First-principles data

tetragonal Al₄PAs₂Sb (space group P4̄2m), cell parameters taken from Ga₄PAs₂Sb by HISS → theoretical lowest direct bandgap 1.529 eV